## CoSi2 [Fm-3m], added Pt atom, having taken the site of one Co, which it pushed off
DFT-PBEsol results
remark: not checked against measurements; a lower pair with a displaced host atom isn't counted; probably only metastable against splitting into two defects
formation energy above that of the most favorable Pt site, at the Co-rich extreme where the formation energy of a native defect falls to zero: 0.21 eV
formation energy above that of the most favorable Pt site, at the Si-rich extreme where the formation energy of a native defect falls to zero: 1.06 eV
relative formation energy of Pt (most stable site = 0) at chemical potentials midway between the two limits: 0.63 eV